[DD-RSH-CAM] 2H-WSe2, substitutional beryllium impurity at the tungsten site (remark: a lower state may be missing): ε(0/−) − Ev = 0.49 eV, Ec − ε(0/−) = 1.02 eV, ε(−/2−) − Ev = 1.00 eV, Ec − ε(−/2−) = 0.50 eV
[transition-state theory on PBE0-D3(BJ)] gas-phase reaction ZrCp2Me2 + H2O → ZrCp2Me(OH) + CH4 (remark: not checked against measurements; the barrier from the reactants' complex may be much higher): log10 of the pseudo-first-order rate coefficient (s⁻¹) at 200 °C under 100 Pa of the co-reactant = -0.8, log10 of the pseudo-first-order rate coefficient (s⁻¹) at 300 °C under 100 Pa of the co-reactant = -0.4, log10 of the pseudo-first-order rate coefficient (s⁻¹) at 400 °C under 100 Pa of the co-reactant = -0.1
[RPBE ΔSCF on r2SCAN+rVV10 geometries] Ir(111)-(2×2)-O (θ = 1/4, fcc sites), surface Ir atom (bonded to 9 Ir, and to Si of the adsorbate; 1.2 Å below the adsorbate-free surface's top heavy atom) beside reacted SiH2Cl2 (split into ClHSi (on Ir and O), OH (with O from the slab, with no bond to the surface) and Cl (on Ir)), coverage = 0.98/nm2 (remark: its lab check passed, but had no case like this; other products may be lower): Ir 4f7/2 binding energy (referenced to the Fermi level, calibrated to one measured line) = 60.56 eV, Ir 4f7/2 BE shift from the substrate signal = -0.25 eV
[scalar-relativistic r2SCAN] an isolated pair of neutral Si and Sr atoms, lowest electronic state found, spin-unrestricted: net number of unpaired spins at a separation of 1.8 Å = 0.00, net number of unpaired spins at a separation of 2 Å = 0.00, net number of unpaired spins at a separation of 2.2 Å = 2